First-principles data

| compound | theory | remark | result |
|---|---|---|---|
| the complex stacking fault on (1 1 1) with displacement vector 1/6[1 1 -2] in L12 Al3Sc | r2SCAN | - | area-normalised excess volume 0.21 Å; nearest-neighbour Al–Al spacing (minimum) 2.81 Å; minimum Al-Sc internuclear distance 2.83 Å; nearest-neighbour Sc–Sc spacing (minimum) 3.15 Å |
| asymmetric 61.9° grain boundary (1 -5 5)/(-7 -1 1) (Σ17) in CsCl-type RuAl | r2SCAN | a lower structure may exist | area-normalised excess volume 0.39 Å; nearest-neighbour Al–Al spacing (minimum) 2.64 Å; minimum Al-Ru internuclear distance 2.39 Å; nearest-neighbour Ru–Ru spacing (minimum) 2.29 Å |